First-principles data

compound  space group  theory  remark  result
HfNbCr  Imma  r2SCAN  -  site-averaged Cr spin moment (incl. induced contributions) 1.44 Bohr magnetons
AgCrTeO6  Cc  r2SCAN  -  site-averaged Ag spin moment (incl. induced contributions) 0.70 Bohr magnetons; site-averaged Cr spin moment (incl. induced contributions) 1.88 Bohr magnetons
Y2Mg3Fe2  Cmmm  r2SCAN  With all its spins parallel, the crystal lies 10 meV per spin above this order in r2SCAN, which is far more than in the model. So its spins don't follow the model, and none of these values can be relied on  site-averaged Fe spin moment (incl. induced contributions) 1.77 Bohr magnetons
BiPtCr2O8  Cmmm  r2SCAN  -  site-averaged Cr spin moment (incl. induced contributions) 2.5 Bohr magnetons
K6NiCl8  Fm-3m  r2SCAN+U+rVV10  -  site-averaged Ni spin moment (incl. induced contributions) 2 Bohr magnetons
Sr2Cu2GaAlO7  Ima2  r2SCAN  -  site-averaged Cu spin moment (incl. induced contributions) 0.72 Bohr magnetons
MnInCl2F  P4/mmm  r2SCAN+U  -  site-averaged Mn spin moment (incl. induced contributions) 5 Bohr magnetons
FeAgSb6  C2/m  r2SCAN  -  site-averaged Fe spin moment (incl. induced contributions) 0.69 Bohr magnetons
Cs2HgMnCl6  Fm-3m  r2SCAN+U+rVV10  -  site-averaged Mn spin moment (incl. induced contributions) 5 Bohr magnetons
MnSO4  Cmcm  r2SCAN+U  -  site-averaged Mn spin moment (incl. induced contributions) 5 Bohr magnetons
CuMg4O5  I4/mmm  r2SCAN  -  site-averaged Cu spin moment (incl. induced contributions) 1 Bohr magnetons
Cu2FeGeS4  I-4  r2SCAN  -  site-averaged Fe spin moment (incl. induced contributions) 4 Bohr magnetons
Ni6IrPt  P4/mmm  r2SCAN  -  site-averaged Ir spin moment (incl. induced contributions) 0.80 Bohr magnetons; site-averaged Pt spin moment (incl. induced contributions) 0.27 Bohr magnetons
Ag2PdF8  C2/m  r2SCAN  -  site-averaged Ag spin moment (incl. induced contributions) 1 Bohr magnetons
calcium chromate(V)  C2  r2SCAN+U  -  site-averaged Cr spin moment (incl. induced contributions) 1 Bohr magnetons
GdCuO3  Pnma  r2SCAN  -  site-averaged Gd spin moment (incl. induced contributions) 7 Bohr magnetons
AgPdF4  P2_1/c  r2SCAN  -  site-averaged Pd spin moment (incl. induced contributions) 1 Bohr magnetons
MnNbCl6  C2/c  r2SCAN+U+rVV10  -  site-averaged Mn spin moment (incl. induced contributions) 5 Bohr magnetons; site-averaged Nb spin moment (incl. induced contributions) 1 Bohr magnetons
Na2CuP4O12  C2/c  r2SCAN+U  -  site-averaged Cu spin moment (incl. induced contributions) 1 Bohr magnetons
Ti3CoAl3Si2  P-62m  r2SCAN  -  site-averaged Co spin moment (incl. induced contributions) 2.39 Bohr magnetons
Cu2FeIrO4  P-3m1  r2SCAN+U  -  site-averaged Fe spin moment (incl. induced contributions) 5 Bohr magnetons
Sr2MgReO6  I4/m  r2SCAN  -  site-averaged Re spin moment (incl. induced contributions) 0.99 Bohr magnetons
Na2Ni2TiS4  C2/m  r2SCAN  -  site-averaged Ni spin moment (incl. induced contributions) 0.91 Bohr magnetons; site-averaged Ti spin moment (incl. induced contributions) 0.20 Bohr magnetons
BaCu2V2O8  I-42d  r2SCAN+U  -  site-averaged Cu spin moment (incl. induced contributions) 1 Bohr magnetons